Calculated properties

According to r²SCAN+rVV10, C$_{13}$H$_{11}$NO$_5$ [P$\bar{1}$] has a second-order elastic constant C$_{11}$ of 16.9 GPa, a second-order elastic constant C$_{12}$ of 5.8 GPa, a second-order elastic constant C$_{13}$ of 9.7 GPa, a second-order elastic constant C$_{22}$ of 67.2 GPa, a second-order elastic constant C$_{23}$ of 4.1 GPa and a second-order elastic constant C$_{33}$ of 43.6 GPa.
According to r2SCAN, La$_2$Mg$_5$Zn$_{12}$ [R$\bar{3}$m] has a width of the hyperbolic region of 0.00 eV and an average imaginary part of the interband relative permittivity (800–2500 nm) of 61.
According to r²SCAN+U, NiGaCrO$_4$ [P4$_1$22] has an average Bader volume of Ni of 8.3 Å³, an average Bader volume of Ga of 8.8 Å³, an average Bader volume of Cr of 7.5 Å³ and an average Bader volume of O of 11.5 Å³.
At the r2SCAN level, glaserite-type K$_3$LuV$_2$O$_8$ shows a Bader partial charge averaged over K sites of 0.87 e, a Bader partial charge averaged over Lu sites of 2.25 e, a Bader partial charge averaged over V sites of 2.24 e and a Bader partial charge averaged over O sites of -1.17 e.
At the r2SCAN level, VRh$_8$Ga$_2$ [C2/m] shows a Ga NQCC (absolute value) of 13.9 MHz and a maximum gallium nuclear quadrupole resonance (NQR) frequency of 7.02 MHz.
According to r2SCAN, SnTaF$_7$ [P2$_1$/m] has a hole effective mass at 18 degrees from the crystallographic c direction of 5.0 m_0, an effective mass of holes in the b direction of 5.0 m_0 and an effective hole mass along a direction tilted 18° from the normal to the b–c plane of 5.3 m_0.
At the r2SCAN level, Sr$_3$Pd$_2$Pt$_7$ [R$\bar{3}$m] shows an unscreened free-electron (Drude) plasma energy of 3.40 eV, a smallest eigenvalue of the unscreened plasma frequency tensor of 1.71 eV, a plasmonic FOM (−Re ε/Im ε) at 633 nm of 0.40, a fraction of incident sunlight absorbed by an opaque specimen of 37 %, a daylight transmittance of a 10 nm film of 22 % and a width of the hyperbolic region of 0.00 eV.
According to r2SCAN, NbCuGe [P4/nmm] has a λ at the reflectance dip of 540 nm and a dip reflectance of 48 %.